Re$_{2}$VNi$_{2}$AsO$_{14}$(0001) surface (space group #163) by r²SCAN+U+rVV10 → semi-local DFT ionization potential (IP) 9.14 eV, E$_{vac}$ − E$_{CBM}$ (semilocal DFT) 7.72 eV
ZnTeO$_{4}$(110) surface (space group #60) by r²SCAN+rVV10 → semi-local DFT ionization potential (IP) 7.45 eV, E$_{vac}$ − E$_{CBM}$ (semilocal DFT) 6.16 eV
ordered Cs$_{4}$Ta$_{0.5}$Nb$_{0.5}$AsS$_{3}$(01$\bar{1}$) surface (space group #1) by r²SCAN+rVV10 → semi-local DFT ionization potential (IP) 2.86 eV, E$_{vac}$ − E$_{CBM}$ (semilocal DFT) 0.79 eV
Li$_{3}$As$_{4}$O$_{12}$(001) surface (space group #12) by r²SCAN+rVV10 → semi-local DFT ionization potential (IP) 9.84 eV, E$_{vac}$ − E$_{CBM}$ (semilocal DFT) 9.40 eV
CuZnSeCl (space group Pmmn), (001) surface by r²SCAN+rVV10 (remark: the crystal distorts in a learned potential) → semi-local DFT ionization potential (IP) 5.03 eV, E$_{vac}$ − E$_{CBM}$ (semilocal DFT) 4.60 eV
ThBi$_{4}$O$_{12}$(0001) surface (space group #162) by r²SCAN+rVV10 → semi-local DFT ionization potential (IP) 9.14 eV, E$_{vac}$ − E$_{CBM}$ (semilocal DFT) 7.60 eV
UPbO$_{4}$(100) surface (space group #57) by r²SCAN+rVV10 → semi-local DFT ionization potential (IP) 4.79 eV, E$_{vac}$ − E$_{CBM}$ (semilocal DFT) 3.12 eV
AgHfF7 (space group P21), (001) surface, atoms: as cut by r²SCAN+rVV10 (remark: from the mean of two faces 2.1 eV apart) → semi-local DFT ionization potential (IP) 9.51 eV, E$_{vac}$ − E$_{CBM}$ (semilocal DFT) 8.30 eV
SnCdLiNaS$_{4}$(010) surface (space group #7), against: water by r²SCAN+rVV10 → semi-local DFT ionization potential (IP) 5.72 eV, E$_{vac}$ − E$_{CBM}$ (semilocal DFT) 3.33 eV
IrCsAs$_{2}$Se$_{6}$(010) surface (space group #12), against: InP by r²SCAN+rVV10 → semi-local DFT ionization potential (IP) 5.24 eV, E$_{vac}$ − E$_{CBM}$ (semilocal DFT) 4.72 eV
RhNdO$_{3}$(100) surface (space group #11) by r²SCAN+rVV10 (remark: about 1.9 eV less on a face of like energy; 4f levels left out) → semi-local DFT ionization potential (IP) 4.60 eV, E$_{vac}$ − E$_{CBM}$ (semilocal DFT) 3.64 eV
AgNbO3 (space group P21/c), (001) surface, against: water by r2SCAN (remark: about 1.1 eV more on a face of like energy) → semi-local DFT ionization potential (IP) 6.72 eV, E$_{vac}$ − E$_{CBM}$ (semilocal DFT) 4.79 eV
ReSb$_{5}$O$_{28}$S$_{4}$(001) surface (space group #2) by r2SCAN → semi-local DFT ionization potential (IP) 9.47 eV, E$_{vac}$ − E$_{CBM}$ (semilocal DFT) 7.43 eV
tetragonal inverse spinel Zn$_{2}$GeO$_{4}$(001) surface by r²SCAN+rVV10 → semi-local DFT ionization potential (IP) 6.44 eV, E$_{vac}$ − E$_{CBM}$ (semilocal DFT) 4.00 eV
stillwellite-type BaBPO$_{5}$(10$\bar{1}$0) surface by r2SCAN → semi-local DFT ionization potential (IP) 7.17 eV, E$_{vac}$ − E$_{CBM}$ (semilocal DFT) 0.77 eV
GeSbO3(AsO4) (space group P-1), (-112) surface by r²SCAN+rVV10 → semi-local DFT ionization potential (IP) 9.01 eV, E$_{vac}$ − E$_{CBM}$ (semilocal DFT) 5.89 eV
SnYF$_{7}$(001) surface (space group #4), against: Si by r²SCAN+rVV10 → semi-local DFT ionization potential (IP) 10.97 eV, E$_{vac}$ − E$_{CBM}$ (semilocal DFT) 4.96 eV
BaNa$_{2}$O$_{2}$(0001) surface (space group #164) by r2SCAN (remark: edges about 0.4 eV deeper on a face of like energy) → semi-local DFT ionization potential (IP) 2.91 eV, E$_{vac}$ − E$_{CBM}$ (semilocal DFT) -0.48 eV
wolframite-type NiMoO4 (space group P2/c), (010) surface by r²SCAN+rVV10 → semi-local DFT ionization potential (IP) 6.38 eV, E$_{vac}$ − E$_{CBM}$ (semilocal DFT) 4.57 eV
Al$_{2}$InP$_{3}$(110) surface (space group #36), against: GaAs by r2SCAN → semi-local DFT ionization potential (IP) 5.66 eV, E$_{vac}$ − E$_{CBM}$ (semilocal DFT) 3.53 eV
GaClF2 (space group C2/m), (100) surface by r²SCAN+rVV10 → semi-local DFT ionization potential (IP) 8.45 eV, E$_{vac}$ − E$_{CBM}$ (semilocal DFT) 3.92 eV
InBrF2 (space group Cc), (010) surface by r²SCAN+rVV10 → semi-local DFT ionization potential (IP) 8.60 eV, E$_{vac}$ − E$_{CBM}$ (semilocal DFT) 6.35 eV
Ge$_{7}$Se$_{12}$Cl$_{4}$(001) surface (space group #81) by r²SCAN+rVV10 → semi-local DFT ionization potential (IP) 6.72 eV, E$_{vac}$ − E$_{CBM}$ (semilocal DFT) 4.63 eV
Sr2Bi2O7 (space group Imma), (100) surface, against: TiO2 by r²SCAN+rVV10 → semi-local DFT ionization potential (IP) 5.89 eV, E$_{vac}$ − E$_{CBM}$ (semilocal DFT) 5.07 eV
MgBaO$_{2}$(10$\bar{1}$2) surface (space group #152) by r²SCAN+rVV10 (remark: about 1.5 eV more on a face of like energy) → semi-local DFT ionization potential (IP) 3.85 eV, E$_{vac}$ − E$_{CBM}$ (semilocal DFT) 0.12 eV
SbO$_{5}$As(010) surface (space group #19) by r²SCAN+rVV10 → semi-local DFT ionization potential (IP) 9.78 eV, E$_{vac}$ − E$_{CBM}$ (semilocal DFT) 6.87 eV
NbTi$_{3}$Hf$_{2}$ZnBiO$_{16}$(22$\bar{1}$) surface (space group #2) by r²SCAN+rVV10 → semi-local DFT ionization potential (IP) 7.23 eV, E$_{vac}$ − E$_{CBM}$ (semilocal DFT) 5.57 eV
GeAsS3F (space group C2/m), (001) surface by r²SCAN+rVV10 (remark: about 2.6 eV less on a face of like energy) → semi-local DFT ionization potential (IP) 7.91 eV, E$_{vac}$ − E$_{CBM}$ (semilocal DFT) 5.51 eV
LuRbO$_{2}$(0001) surface (space group #194) by r²SCAN+rVV10 → semi-local DFT ionization potential (IP) 1.28 eV, E$_{vac}$ − E$_{CBM}$ (semilocal DFT) -2.72 eV
ordered In$_{0.25}$Ga$_{0.75}$BO$_{3}$(10$\bar{1}$1) surface (space group #155) by r²SCAN+rVV10 → semi-local DFT ionization potential (IP) 8.19 eV, E$_{vac}$ − E$_{CBM}$ (semilocal DFT) 4.93 eV
ScBiO$_{4}$(101) surface (space group #13) by r²SCAN+rVV10 (remark: about 1.5 eV less on a face of like energy) → semi-local DFT ionization potential (IP) 7.16 eV, E$_{vac}$ − E$_{CBM}$ (semilocal DFT) 5.29 eV
half-Heusler ZrFeTe(110) surface, atoms: as cut by r²SCAN+rVV10 → semi-local DFT ionization potential (IP) 3.97 eV, E$_{vac}$ − E$_{CBM}$ (semilocal DFT) 2.61 eV